Simulation summary

Crystal & Symmetry & System & Theory & Cell volume per atom [Å^3/atom] \\
\hline
Co4Pd3Ni3 & No. 156 & -1% uniaxial deformation along [11-20] & DFT (PBEsol) & 11.8 \\
YPtNi3Pd & No. 74 & - & r2SCAN meta-GGA & 15.1 \\